DFT results

r²SCAN+rVV10 predicts that the reaction Ge-O + HBr → Ge-Br + H-O of one molecule with one Ge-O bond in a-GeO2 (at one 1.75 Å bond picked as typical, with the attacked Ge bonded to 4 O, and the leaving O to 2 Ge at an angle of 135° to the bond, at the transition state) (remark: a learned potential made the glass; other bonds change too; the highest of 2 saddles; the attacked bond doesn't fully break) has a Bader charge on the attacked Ge atom of 2.39 e, a QTAIM charge of the leaving O atom of -1.28 e, a partial charge (Bader) on the molecule's Br of -0.44 e and a q_Bader(transferred H) of 0.66 e.